First-principles data

tetragonal IrHf<sub>2</sub> [I4/mcm]
functional: AM05
average volume per atom: 19.2 Å³/atom

monoclinic WScMgCaO<sub>6</sub> [Cm]
functional: MS-B86bl
formation energy from the elements: -2.56 eV/atom

tetragonal In<sub>2</sub>AgPSe<sub>2</sub> [I-4m2], biaxial ε<sub>∥</sub> = +1%, (001) plane
functional: hybrid DFT (HSE06)
calculated energy gap: 0.82 eV

TaV2C2 [R-3m]
functional: hybrid DFT (HSE06)
D(E) averaged from about 0.2 eV below to about 0.2 eV above E<sub>F</sub>: 0.366 states/eV per atom